Calculated properties

r²SCAN, for the best-conducting or the mean polarisation run on Nd₄InTe₃ in I4/mmm, No. 139 (remark: above a zero of ε1 at 0.71 eV that is too damped to count) finished: E_pl of the lowest plasmon mode (best-conducting or average polarization) = 13.76 eV
r²SCANh run on CdZn₂S₃ in Cc, No. 9 finished: calculated direct gap E_g^dir = 2.83 eV, calculated electronic band gap E_g with SOC included = 2.81 eV, ρ = 4.41 g/cm^3, E_hull (compound itself excluded from the hull) = 11 meV/atom
Boltzmann equation in r²SCAN+rVV10 run on ZnBe₂Te₃ in Cc, No. 9 finished: relative coherence contribution to the lattice thermal conductivity at 300 K (BTE, r2SCAN) = 0.55 %, ratio of largest to smallest principal lattice thermal conductivity at 300 K from the phonon Boltzmann equation at the r²SCAN level = 1.17, minimum over directions of the lattice thermal conductivity κ_l at 300 K from r2SCAN Boltzmann transport = 16.70 W/m-K, average phonon broadening relative to mode frequency at 300 K from the BTE with the r2SCAN functional = 0.49 %, average lattice thermal conductivity at 300 K from the Boltzmann transport equation with r2SCAN = 18.23 W/m-K
HSE06, without spin-orbit coupling run on Na₆ZnO₄ in P6₃mc, No. 186 finished: calculated energy gap of the photodiode's absorbing layer = 3.15 eV
r²SCAN+U run on Gd₃YV₄O₁₆(011) surface in C222, No. 21 finished: surface energy per unit area = 0.6 J m⁻²
r²SCAN+rVV10 run on Ga₄SbSe₃ in I4/mmm, No. 139 finished: net magnetic moment μ = 0.0 Bohr magnetons per atom
r²SCAN, intrinsic part, bands filled at 300 K run on Hf₅O₂ in C2/c, No. 15 finished: collinear spin Hall conductivity from r2SCAN with spins parallel to the spin current = 219 ħ/e S/cm, spin Hall conductivity (r2SCAN) = -369 ħ/e S/cm
DFT (r2SCAN) run on NaBa₄Cd₃ in Pmmm, No. 47 finished: phonon-limited resistivity at 300 K along the most conductive direction (r2SCAN) = 47.06 μΩ-cm
DFT (r2SCAN) run on Mo12NiSi3 in Pmmm finished: net magnetic moment μ = 0.0 Bohr magnetons per atom
strained cells' stresses (r²SCAN) run on ZnInGaO₄ (IGZO) in R3m, No. 160 finished: P-wave modulus M as provided to AMSET = 264 GPa
hybrid DFT (HSE06) run on In₃GaO₆ in Ia3̄, No. 206 finished: calculated energy band gap = 2.7 eV
DFT (r2SCAN) run on Na₃LaO₃ in Pm3̄m, No. 221 finished: κ_lat along the a axis at 300 K from the phonon Boltzmann equation in r2SCAN = 5.63 W/m-K, κ_L along b at 300 K (r2SCAN, phonon BTE) = 5.63 W/m-K, κ_L along c at 300 K (r2SCAN-BTE) = 5.63 W/m-K, phonon mean free path at 50% cumulative lattice thermal conductivity at 300 K (BTE, r2SCAN) = 20.8 nm, isotope-pure κ_ph at T = 300 K, averaged over directions (BTE, r2SCAN) = 5.64 W/m-K, 4-phonon to total scattering rate ratio τ_4ph⁻¹/τ_tot⁻¹ for heat-carrying modes at 300 K (r2SCAN) = 17.88 %
derived from HSE06, and from the Bethe-Salpeter equation (on r²SCAN's bands, from G0W0's gap), with any spin-orbit correction run on Te₂O₅ (tellurium pentoxide) in P2₁, No. 4 finished: E_opt (lowest bright exciton, with any SOC correction) = 3.73 eV
DD-RSH-CAM with spin-orbit coupling run on stannite copper magnesium tin sulfide finished: calculated DD-RSH-CAM minimum direct gap minus fundamental gap = 0.00 eV
r²SCAN+rVV10 run on SrAl₂O₄ (strontium monoaluminate) in C2, No. 5, (101̄) facet finished: surface energy per unit area = 1.7 J m⁻²
HSE06, of the electrons alone, at long wavelengths run on CaNdAlO₄ in I4mm, No. 107 finished: birefringence δ = 0.020, index of refraction (n) = 1.939 [expt.: CaNdAlO4 (I4/mmm): refractive index 1.9867 (at 589 nm, greatest principal value)]
r²SCAN+U run on NiP2O6 in C2/c finished: bulk modulus K = 77 GPa
r²SCAN+rVV10 run on InSnSb in P3m1, (02-21) surface finished: surface energy per unit area = 0.6 J m⁻²
DFT (r2SCAN) run on ReAl in P4/nmm finished: volume = 14 Å^3/atom
DFT (r2SCAN) run on Sc₁₁Ga₁₀ in I4/mmm, No. 139 finished: volume = 20 Å^3/atom
r²SCAN, from the elastic constants run on beta-TaON in P21/c finished: v_L (polycrystal) = 6.63 km/s, polycrystalline transverse sound velocity = 3.60 km/s, Θ_D (elastic) = 539 K
hybrid DFT (HSE06) run on orthorhombic lutetium molybdate finished: net magnetic moment μ = 0.0 Bohr magnetons per atom
DFT (r2SCAN) run on SrGa₂As₂O₇ in Pnma, No. 62 finished: net magnetic moment μ = 0.0 Bohr magnetons per atom
DFT (r2SCAN) run on Li3Pd4Sn11 in Amm2 finished: resistivity ρ at 300 K = 42 μΩ-cm